Simulation summary

HSE06 gives W3Rh (space group Pm-3n) (remark: without LO-TO splitting) a highest zone-center phonon of 253 cm⁻¹.
PET-MAD-S 1.6+D3(BJ) (machine-learned potential) gives LiTaRuSi (space group F-43m) (remark: without LO-TO splitting) a highest zone-center phonon of 458 cm⁻¹.